Computed values

Within DFT-r2SCAN, Zr3Si3N8 (R3) is found to have a unit-cell edge length a of 9.245 Å and a c lattice constant of 6.715 Å.

Within DFT-PBE, the (110) face of ScAlN2 (P4/mmm, No. 123) (8.7-Å-thick slab) is found to have a CBM depth below vacuum of 2.24 eV.

4H-BaSrMn2O6 was studied in r²SCANh (remark: not the ground state), where its theoretical band-gap energy equals 2.00 eV.

The (010) face of InAl2P3 (Imm2, No. 44) (11.9-Å-thick slab) was studied in DFT-PBEsol, where its average distance from each atom to its closest neighbor equals 2.378 Å, its distance between the top and bottom atomic planes of the slab equals 10.51 Å and its shortest interatomic contact equals 2.335 Å.

A neutral vacant scandium site in ScInN2 (R-3m, No. 166) (pure-element reservoirs, 28-atom supercell) was studied in DFT (LDA) (remark: doubtful: it includes the strain energy of another functional's geometry), where its defect formation energy equals 9.36 eV.

Within DFT-PBEsol, the (110) face of Fe2PtPd (Pmmm, No. 47) (8.7-Å-thick slab) is found to have a net magnetization of 1.69 μB/atom.

A molybdenum atom occupying a chromium lattice site in cubic Laves phase NbCr2 (sublattice concentration 1/16) was studied in r²SCAN+rVV10 (remark: doubtful: it includes the strain energy of another functional's geometry), where its ΔE_sub equals 0.12 eV.

A phosphorus atom occupying a tellurium lattice site in indium monotelluride (I4/mmm, No. 139) (6.25% P-doped, under +1% (001) epitaxial strain) was studied in DFT (LDA), where its unit-cell edge length a equals 4.341 Å, its c lattice constant equals 6.027 Å, its doped-site bond distance d_avg, averaged over the 6 nearest neighbours equals 2.812 Å and its atomic volume change ΔΩ/Ω_0 equals -0.753 %.